orthorhombic SrCu₂ZnGa [Imm2]
functional: r2SCAN
interband ε2 (0.5 eV): 40
interband ε2 (0.75 eV): 53
interband ε2 (1 eV): 43
interband ε2 (1.25 eV): 30
interband ε2 (1.5 eV): 29
interband ε2 (2 eV): 16